First-principles data

When the SiF2 adsorption complex on clean Mo(110) (undissociated, 0.89 molecules/nm²) is calculated with r2SCAN+rVV10, the shortest bond length between an Si atom of the adsorbate and an Mo atom of the surface is 2.45 Å, the shortest bond length between an F atom of the adsorbate and an Mo atom of the surface is 2.40 Å and the largest Si-F bond length change, adsorbed minus free molecule is 0.077 Å.
When SiCl2OH adsorbed on Si-terminated Mo3Si(110) is calculated with rev-vdW-DF2, the closest Si(ads)–Mo(surf) contact is 2.49 Å, the closest Cl(ads)–Mo(surf) contact is 2.62 Å, the length of the O–H bond in the adsorbed state is 0.97 Å, the length of the O–Si bond in the adsorbed state is 1.66 Å and the longest intra-adsorbate Si-Cl bond length is 2.31 Å.